First-principles data

hybrid DFT (HSE06) predicts that the (001) surface of orthorhombic Ba4F4Ga2MnS6 (space group Cmce, orthorhombic) (outermost layer a half layer of F, subsurface Ga, from the bulk band edges) has an ionization potential of 5.8 eV.
r²SCAN+rVV10 predicts that the (10-1) surface of KSb2Se4 (space group P-1) (ending in K over Se, from the bulk band edges) has an ionization potential of 4.2 eV.
hybrid DFT (HSE06) gives the (021) surface of orthorhombic F3InZn (space group Cmcm, orthorhombic) (outermost layer F, subsurface InF, from the bulk band edges) an ionization potential of 4.9 eV.
hybrid DFT (HSE06) gives the (10-11) surface of rhombohedral Ca3GeN3 (space group R-3, rhombohedral) (outermost layer Ca, subsurface N, from the bulk band edges) an ionization potential of 2.8 eV.
DFT (r2SCAN) gives the (11-20) surface of trigonal AgAs2LaZn (space group P3m1, trigonal) (outermost layer AgAs2LaZn, subsurface AgAs2LaZn, from the bulk band edges) an ionization potential of 3.9 eV.
hybrid DFT (HSE06) predicts that the (001) surface of monoclinic Ba3Ga3N5 (space group C2/c, monoclinic) (outermost layer a half layer of Ba, subsurface N, from the bulk band edges) (remark: The ionisation energy lies outside the usual range, so it may be wrong) has an ionization potential of 1.9 eV.
hybrid DFT (HSE06) gives the (10-2) surface of monoclinic CaF2N2 (space group C2/m, monoclinic) (outermost layer NF, subsurface Ca, from the bulk band edges) an ionization potential of 9.7 eV.
hybrid DFT (HSE06) gives the (010) surface of triclinic F11OV4 (space group P1, triclinic) (outermost layer 2 F, subsurface V2F2, from the bulk band edges) an ionization potential of 8.4 eV.